First-principles data

- VWAsP (Pmn2$_{1}$), (100) slab, 9.8 Å thick film: DFT (PBEsol) E$_{vac}$ − E$_{F}$ 4.50 eV
- PtCoGe (P3m1), (11$\bar{2}$0) slab, 8.1 Å thick film: DFT-LDA E$_{vac}$ − E$_{F}$ 5.04 eV
- CrIr (Pmma), (100) slab, 10.4 Å thick film: rMS-RPBEl E$_{vac}$ − E$_{F}$ 4.81 eV
- Mg$_{3}$Au$_{2}$Ag$_{2}$ (R$\bar{3}$m), (10$\bar{1}$1) slab, 11.7 Å thick film: HSE06 hybrid DFT E$_{vac}$ − E$_{F}$ 3.65 eV
- MgZn$_{2}$ (C2/c), (001) slab, 12.1 Å thick film: DFT-LDA E$_{vac}$ − E$_{F}$ 3.99 eV
- ScPdSi (Pnma), (001) slab, 3.7 Å thick film: r2SCAN meta-GGA E$_{vac}$ − E$_{F}$ 3.29 eV
- Y$_{6}$In$_{3}$O$_{2}$ (I4/mmm), (101) slab, 4.6 Å thick film: r2SCAN+rVV10 E$_{vac}$ − E$_{F}$ 2.74 eV
- La$_{3}$Co (Pnma), (001) slab, 6.5 Å thick film: r2SCAN meta-GGA E$_{vac}$ − E$_{F}$ 2.53 eV